First-principles data

- Sr3CuAg2As3 (R32), at 2 GPa: PET-OMat-S (machine-learned potential) lowest optical phonon frequency at Γ (imaginary shown as negative) 56.81 1/cm
- HfTiZnIn (P4mm), +2.4% biaxial strain in the (001) plane, other dimensions held: HSE06 hybrid DFT (remark: doubtful: differences from other cells or methods may come from unequal k-meshes, smearings or other settings) lowest optical phonon frequency at Γ (imaginary shown as negative) 91.22 1/cm
- yttrium scandium antimonide YScSb (P4/nmm, no. 129): DFT (PBEsol) lowest optical phonon frequency at Γ (imaginary shown as negative) 83.91 1/cm, phonon-limited basal-plane resistivity at 300 K 31.80 μΩ·cm, e-ph resistivity at 300 K (I ∥ c) 158.6 μΩ·cm, electron-phonon interaction constant lambda 0.259, electron mean free path λ (300 K) 4.693 nm
- Zn2As3Br (C2/c, no. 15): r²SCAN+D3(BJ)-ATM lowest optical phonon frequency at Γ (imaginary shown as negative) 52.46 1/cm, mean clamped-ion dielectric constant 9.159, zero-frequency electronic refractive index (directional average) 3.026
- Ta2N (tantalum heminitride) (P6_3/mmc, no. 194): PET-MAD-S 1.6 (machine-learned potential) lowest optical phonon frequency at Γ (imaginary shown as negative) 27.95 1/cm
- KCdCl2Br (P4/mmm, no. 123): PET-MAD-S 1.6 (machine-learned potential) lowest optical phonon frequency at Γ (imaginary shown as negative) -42.50 1/cm
- InAl3P3As (Pmm2), +1.5% biaxial strain in the (001) plane: r²SCAN+D3(BJ) lowest optical phonon frequency at Γ (imaginary shown as negative) 76.61 1/cm, mean clamped-ion dielectric constant 8.067, zero-frequency electronic refractive index (directional average) 2.840
- barium nickel oxide Ba3NiO4 (I4/mmm, no. 139), at the lattice parameters of Ba3PtO4: r2SCAN meta-GGA lowest optical phonon frequency at Γ (imaginary shown as negative) 34.04 1/cm